When Fe (phase not stated) is measured, the band gap is 0 eV (a metal, no gap). r²SCAN+rVV10 predicts that A15 Fe has a computed band gap of 0.00 eV. r2SCAN meta-GGA predicts that a slab cut parallel to the (10-11) plane of Pt2B (about 10 Å thick, with Ni for the outermost Pt) has a computed band gap of 0.00 eV.